Simulation summary

In the lab, TlI (Cmcm) shows a formation enthalpy of -123.8 kJ/mol (298 K).
Q: What does PET-MAD-S 1.6 (machine-learned potential) give for CsCl-type TlI in Pm-3m (remark: doubtful: it includes the strain energy of another functional's geometry)?
A: The ΔHf is -0.88 eV/atom.

Task: estimate the DFT-LDA result for Mo4S4Se3Te in No. 6 (remark: doubtful: it includes the strain energy of another functional's geometry).
Answer: ΔHf -0.85 eV/atom

Task: estimate the r²SCAN result for ordered Mg0.5Zn0.5O in No. 156 (ordering with P3m1 symmetry, 25% of pairs unlike) (remark: doubtful: it includes the strain energy of another functional's geometry).
Answer: ΔHf -2.29 eV/atom

Q: What does LAK give for ordered WS1.5Se0.5 in No. 44 (remark: doubtful: it includes the strain energy of another functional's geometry)?
A: The ΔHf is -0.76 eV/atom.

Task: estimate the PET-OMat-S (machine-learned potential) result for PbCdS2 in No. 156.
Answer: ΔHf -0.49 eV/atom

Q: What does DFT-LDA give for FePS3 in C2/m (remark: doubtful: it includes the strain energy of another functional's geometry)?
A: The ΔHf is -0.33 eV/atom.

Measurements on SiC (F-43m) find a formation enthalpy of -65.3 kJ/mol (cubic, beta, 298.15 K).
Task: estimate the r2SCAN+D4 result for 3C-SiC.
Answer: ΔHf -0.38 eV/atom

Task: estimate the r2SCAN+rVV10 result for MgNiO2 in C2/m (remark: doubtful: it includes the strain energy of another functional's geometry).
Answer: ΔHf -2.09 eV/atom

Task: estimate the DFT-LDA result for Hf3W3Sb2 in No. 155 (remark: doubtful: it includes the strain energy of another functional's geometry).
Answer: ΔHf -0.02 eV/atom

Task: estimate the PET-OMat-S (machine-learned potential) result for Fe3Pt2Mn3 in P-4m2 (remark: not the ground state).
Answer: ΔHf -0.10 eV/atom

Task: estimate the GGA-PBEsol result for CdHg3Se2Te2 in No. 6.
Answer: ΔHf -0.24 eV/atom

Q: What does GGA-PBE give for Cs2SbNbO6 in P4/mmm?
A: The ΔHf is -1.75 eV/atom.

Q: What does GGA-PBEsol give for Ta6Co7 in R-3m?
A: The ΔHf is -0.28 eV/atom.

Q: What does PW91 give for Pt3In5Al in No. 156 (remark: doubtful: it includes the strain energy of another functional's geometry)?
A: The ΔHf is -0.46 eV/atom.

Q: What does GGA-PBE give for Hg4SbB3O10 in Cm?
A: The ΔHf is -1.24 eV/atom.

Q: What does GGA-PBEsol give for In5Sb2As3 in C2?
A: The ΔHf is -0.14 eV/atom.

Task: estimate the GGA-PBE result for PbCaSn2O6 in P4/mmm (remark: doubtful: it includes the strain energy of another functional's geometry).
Answer: ΔHf -1.58 eV/atom

Task: estimate the GGA-PBE result for Pr2TiAlO6 in No. 148.
Answer: ΔHf -3.25 eV/atom

Task: estimate the GGA-PBEsol result for V6CN2 in No. 149.
Answer: ΔHf -0.91 eV/atom

Q: What does PET-OMat-S (machine-learned potential) give for ordered Cd0.2Mg0.8S in No. 156?
A: The ΔHf is -1.27 eV/atom.

Task: estimate the rev-vdW-DF2 result for ordered W0.5Mo0.5Se2 in No. 11 (remark: doubtful: it includes the strain energy of another functional's geometry).
Answer: ΔHf -0.51 eV/atom

Task: estimate the PBE+U result for K2MnF6 in No. 186.
Answer: ΔHf -2.91 eV/atom

Task: estimate the GGA-PBEsol result for Sc3Ti2N3O4 in No. 119.
Answer: ΔHf -2.30 eV/atom

Q: What does r²SCAN give for HfSiC2 in R3m (remark: doubtful: it includes the strain energy of another functional's geometry)?
A: The ΔHf is -0.13 eV/atom.

Task: estimate the PET-OMAD-S (machine-learned potential) result for MgAg2In in Fm-3m.
Answer: ΔHf -0.18 eV/atom

Q: What does AM05 give for SnSb2S2Te2 in I-4m2?
A: The ΔHf is -0.07 eV/atom.

Task: estimate the GGA-PBEsol result for LiLaCu4Ge4 in P4mm.
Answer: ΔHf -0.29 eV/atom

Q: What does LAK give for ZrNb3Si4 in No. 6?
A: The ΔHf is -0.64 eV/atom.

Task: estimate the GGA-PBE result for Nb2FeGe4 in No. 63.
Answer: ΔHf -0.23 eV/atom

Task: estimate the PBE+D3(BJ) result for WReSe4 in No. 187.
Answer: ΔHf -0.31 eV/atom

Task: estimate the GGA-PBEsol result for NaCuH2Se2 in No. 5.
Answer: ΔHf -0.21 eV/atom

Q: What does rev-vdW-DF2 give for SnMoS4 in No. 156?
A: The ΔHf is -0.53 eV/atom.